Simulation summary

NaOH(001) slab (P2_1/m), top layer H, then O, from the bulk band edges by r2SCAN+rVV10 -> valence band maximum below the vacuum level 4.24 eV
Sc2(SeO3)2(SeO4) (P21/c), interstitial H by DD-RSH-CAM -> ε(+1/−1) − Ev 4.89 eV, Ec − ε(+1/−1) 2.85 eV
WAl2 (P6422), (11-21) surface, ending in WAl2 over WAl2 and WAl2 by DFT (r2SCAN) -> work function 4.57 eV
LiSiB6(010) slab (Cmce), top layer Li, then Si by DFT (r2SCAN) -> theoretical surface bandgap Eg 0.00 eV
CuNi2(PO4)2 (P21/c) by r2SCAN+U -> energy above the convex hull 0.0 meV atom⁻¹, density 4.35 g/cm^3
AgMg2InS4 (I-42m), In on Mg's site by r2SCAN with HSE06 band edges (remark: further charges may be stable) -> unpaired-spin count for q = +1 0.00, unpaired-spin count for q = 0 1
YScPd (Pnma), (101) surface, ending in YPd over Y by DFT (r2SCAN) -> work function 3.18 eV
ordered Mg0.25Zn0.75S (P-43m), S-site N by r2SCAN with HSE06 band edges -> unpaired-spin count for q = +2 1, unpaired-spin count for q = +1 0.00, unpaired-spin count for q = 0 1, unpaired-spin count for q = -1 0.00
Li8TaNb7O24 (R3), Nb-site W, site multiplicity 9, Wyckoff letter b, coordinates 0.17, 0.83, 0.11 by hybrid DFT (HSE06) -> PL band width W(300 K) for hole capture by the 0 state 0.70 eV
YMoN3(010) slab (C2/c), top layer 2 N, then Y by DFT (r2SCAN) -> E − E_VBM of occupied surface states 0.41 eV, scalar surface stress ½ Tr f (positive if tensile) 1.8 N/m
BaGa(BO3)F2 (P6_3/m), O-site N by r2SCAN with HSE06 band edges (remark: further charges may be stable) -> unpaired-spin count for q = +3 0.00, unpaired-spin count for q = +2 1, unpaired-spin count for q = 0 1, unpaired-spin count for q = -1 0.00
ZB GaAs, As-site F by DD-RSH-CAM -> ε(+2/0) − Ev 0.61 eV, Ec − ε(+2/0) 0.92 eV, ε(0/−2) − Ev 1.52 eV, Ec − ε(0/−2) 0.01 eV
Ca3BN3(100) slab (P4/mmm), top layer a half layer of Ca2N, then CaBN2, from the bulk band edges by hybrid DFT (HSE06) (remark: The ionisation energy lies outside the usual range, so it may be wrong) -> valence band maximum below the vacuum level 1.98 eV
La4CuO7 (C2/m) by DFT (r2SCAN) -> volume per atom 15.2 Å3/atom
H-LaBO3 (P21/m), (11-1) surface, ending in O over O and O by DFT (r2SCAN) -> surface energy per unit area 0.64 J/m²
Ba2CaF6 (Immm), F vacancy defect, 4h site at (0, 0.28, 0.5) by r2SCAN with HSE06 band edges (remark: further charges may be stable) -> PL band width W(300 K) for hole capture by the 0 state 0.72 eV
SrP3 (C2/m), P-site Si, Wyckoff position 4i (0.42, 0, 0.13) by r2SCAN with HSE06 band edges -> ε(0/−1) − Ev 0.04 eV, Ec − ε(0/−1) 0.93 eV
BiSbTe3 (P2/m), Te vacancy hopping, ion charge: -2, path: the easiest by HSE06 on a learned potential's paths -> migration energy 1.18 eV
SnVO(PO4) (P-1), (100) facet, top layer O, then Sn, from the bulk band edges by hybrid DFT (HSE06) -> valence band maximum below the vacuum level 5.21 eV
orthorhombic ZnSiN2 (Pna21), neutral Zn vacancy, Zn-rich by DFT (r2SCAN) -> E_form 5.21 eV
InGaZnO4 (P2/m), Mg on Zn's site next to interstitial H, an ordered alloy by hybrid DFT (HSE06) -> total magnetization for charge state q = +1 0 μB
pyrite-type MgTe2, Te-site Br by r2SCAN+rVV10 with HSE06 band edges -> PL band width W(300 K) for hole capture by the -1 state 0.30 eV
WO3 (P2_1/c), O-site S, reduced coordinates (0.25, 0.18, 0.49), position 4e by r2SCAN with HSE06 band edges (remark: further charges may be stable) -> 0–0 transition energy for hole capture starting from charge state 0 1.94 eV, reorganization energy for hole capture by the q = 0 defect 0.95 eV, average phonon energy for hole capture in charge state 0 60 meV, lower bound to the Huang-Rhys S factor for hole capture at a centre in charge state 0 15.8, classical barrier for nonradiative hole capture in charge state 0 0.26 eV, luminescence peak if a centre of charge 0 captures a hole radiatively 0.99 eV
Sr3(BO3)P (P63/mmc), (10-11) surface, ending in half a plane of P over Sr, from the bulk band edges by hybrid DFT (HSE06) -> valence band maximum below the vacuum level 3.26 eV